When oxygen-site fluorine in Na4MgTeO6 (space group C2, monoclinic) (4c position, (x, y, z) = (0.24, 0.35, 0.71), growth chemical potentials minimizing the defect's E_form) is calculated with r2SCAN with HSE06 band edges, the energy of defect formation with the Fermi level at the gap centre is 0.57 eV. When Ba on Bi's site in Ba2BiSbO6 (space group C2/m) (in the growth that favours it most) is calculated with r2SCAN with HSE06 band edges, the energy of defect formation with the Fermi level at the gap centre is -0.44 eV. We ran r2SCAN with HSE06 band edges on V on Ti's site in Bi2Ti2O7 (space group C2/m) (in the growth that favours it most) and found that its energy of defect formation with the Fermi level at the gap centre is -0.19 eV. When Sb on Ge's site in CaGe4O9 (space group C2) (site 2a at 0 0.69 0, in the growth that favours it most) is calculated with r2SCAN with HSE06 band edges, the energy of defect formation with the Fermi level at the gap centre is -0.47 eV.